intermetallic Tb2Mg in I4/mmm | DFT (r2SCAN) | non-4f contribution to the total magnetic moment 0.81 μB per formula unit | μ₀M (excl. 4f moments) 0.11 T | spin polarization P at E_F (%, excl. 4f moments) -15